First-principles data

Within optB88-vdW//r2SCAN+rVV10, the reaction Si3H8 → SiH(SiH3)2* + H* on Si0.5Ge0.5(100)-(2×1), with one Cl on each dimer atom (1.22 nm² cell) (remark: r2SCAN+rVV10 missed its lab check on barriers; one random arrangement of the alloy) is found to have a reaction barrier from the adsorbed state of 1.61 eV and a saddle-point energy relative to the isolated reactants of 1.15 eV.
Within rev-vdW-DF2//r2SCAN+rVV10, the reaction AlMe2(OiPr) → AlMe(OiPr)* + Me* (AlMe2(OiPr) = isopropoxodimethylaluminium) on disordered RuO2 layer on Ru(0001), with 3.8 OH per nm² (a model of ruthenium's native oxide) (1.57 nm² cell) (remark: r2SCAN+rVV10 missed its lab check on barriers; a higher saddle may lie on the way; a lower, reacted state exists; a structure isn't fully relaxed; its electronic state is in doubt; one patch of a glass that a learned potential made; the adsorbed molecule has a nearly broken bond; the reference surface relaxed to a lower form) is found to have a reaction barrier from the adsorbed state of 0.10 eV.
Within optB88-vdW//r2SCAN+rVV10, the reaction O-H* + HfCp(NMe2)3 → O-Hf(NMe2)3* + CpH (HfCp(NMe2)3 = (cyclopentadienyl)tris(dimethylamido)hafnium) on (0001)-oriented 4H-SiC whose topmost Si atoms each carry one OH (0.98 nm² supercell) (remark: r2SCAN+rVV10 missed its lab check on barriers; on the hexagonally stacked one of this polytype's two terraces; the saddle may be that of another motion) is found to have a reaction barrier from the adsorbed state of 1.83 eV and a saddle-point energy relative to the isolated reactants of 0.84 eV.
Within ωB97M-V//r2SCAN+rVV10, the reaction Si3H8 → SiH2(SiH3)* + SiH3* on amorphous HfO2 with 6.7 OH per nm² (1.19 nm² cell) (remark: r2SCAN+rVV10 missed its lab check on barriers; a higher saddle may lie on the way; a lower path may exist; one patch of a glass that a learned potential made; other bonds change too) is found to have a reaction barrier from the adsorbed state of 1.23 eV and a saddle-point energy relative to the isolated reactants of 0.35 eV.